First-principles data

ZrHfCN (R3m), (11-20)-oriented surface, 4.9 Å film / DFT (PBE) / work function: 3.4 eV
Al3CuNi (P3m1) / SevenNet-l3i5 (machine-learned potential) / elastic constant C44: 40.79 GPa
FeNiF4 (Cmmm), (010) surface, 10.1 Å film / PET-OMat-S (machine-learned potential) / surface energy: 0.6 J/m2
Sn2Ge4SeSTe4 (Pm) / DFT (PBE) / volume: 28 Å³/atom